DFT results

CB electrons in CdGaSbSe [R3m, No. 160] was studied in r²SCAN with spin–orbit coupling (remark: The undoped crystal's own electrons and holes change the coefficient by 10 μV/K or more up to 10¹⁸ per cm³ at 900 K, and the second set's often at heavier doping and lower temperature too. Those values hang on the gap, and on giving electrons and holes the same relaxation time. r2SCAN usually makes a gap too narrow. HSE06 gives these bands a gap of 0.74 eV), where its highest power factor normalised by the relaxation time at 300 K equals 0.89 ×10¹⁰ W/(m K² s), its highest power factor normalised by the relaxation time at 600 K equals 5.3 ×10¹⁰ W/(m K² s) and its highest power factor normalised by the relaxation time at 900 K equals 18 ×10¹⁰ W/(m K² s).
LiGaCl4 [P2_1/c, No. 14] was studied in r2SCAN, where its specific heat at constant volume at 298 K equals 0.630 kJ/(kg K).
Within r2SCAN, Sr2BiAlS5 [Cmc2_1, No. 36] (at a temperature of 300 K) is found to have a lattice thermal conductivity κL of 1.5 W/mK, an isotope-pure lattice thermal conductivity (LTC) of 1.5 W/mK, a κL at 100 nm grain size of 1.2 W/mK, a lattice heat diffusivity of 0.94 mm²/s, a volumetric heat capacity at constant volume of 1.55 MJ/(m³ K) and a mode-heat-capacity-weighted average anharmonic linewidth as a percentage of frequency of 2.9.
ordered Mg0.5Hg0.5S [P-4m2, No. 115] was studied in r2SCAN, where its refractive index n⊥ for polarisation normal to c equals 2.400 and its refractive index for polarisation parallel to the c-axis equals 2.323.
La2ScTiO6 [P21/c] was studied in r²SCAN+U, where its average phonon frequency of the La atoms equals 125 cm^-1, its average phonon frequency of the Sc atoms equals 302 cm^-1, its average phonon frequency of the Ti atoms equals 300 cm^-1 and its average phonon frequency of the O atoms equals 372 cm^-1.
Within HSE06 with spin–orbit coupling, pyrargyrite (Ag3SbS3) [R3c] is found to have an undoped electrical conductivity over relaxation time at 900 K of 0.00024 ×10¹⁸ per Ω m s.
Within r2SCAN, Suzuki-type Li6MgCl8 [Fm-3m, No. 225] is found to have a one-dimensional rms displacement of Li atoms at 0 K of 0.107 angstrom, a one-dimensional rms displacement of Mg atoms at 0 K of 0.060 angstrom and a one-dimensional rms displacement of Cl atoms at 0 K of 0.059 angstrom.
Ca3V2O3S4 [P6_3, No. 173] was studied in r2SCAN, where its vibrational Helmholtz free energy at 50 K equals 50 meV/atom, its vibrational Helmholtz free energy at 100 K equals 48 meV/atom, its vibrational Helmholtz free energy at 200 K equals 34 meV/atom, its vibrational Helmholtz free energy at 298 K equals 12 meV/atom, its vibrational Helmholtz free energy at 600 K equals -97 meV/atom and its vibrational Helmholtz free energy at 1000 K equals -298 meV/atom.
Within r²SCAN+rVV10, K2InP2S7 [C2/m, No. 12] is found to have a max. phonon frequency of 637 cm^-1 and a highest Γ-point LO phonon wavenumber of 636 cm^-1.
Within r2SCAN, NdBO3 [Pnma] is found to have an electron Fröhlich parameter αe of 4.57, a polaron binding energy E_pol (electron) of 279 meV, a hole Fröhlich coupling constant of 4.26, an Eb (hole polaron) of 252 meV and a mean polar LO phonon energy of 57 meV.
Within r²SCAN+U+rVV10, CsTi2Cl7 [P2_1/m, No. 11] (at a temperature of 600 K) is found to have a median heat-carrier MFP of 3.5 nm, a v_median of heat-carrying phonons of 1.6 km/s and a median τ of heat-carrying phonons of 2.4 ps.
Within r2SCAN, La2SiO4(CN2) [P2_1/c, No. 14] is found to have an average phonon frequency of the La atoms of 127 cm^-1, an average phonon frequency of the Si atoms of 599 cm^-1, an average phonon frequency of the C atoms of 864 cm^-1, an average phonon frequency of the O atoms of 453 cm^-1 and an average phonon frequency of the N atoms of 560 cm^-1.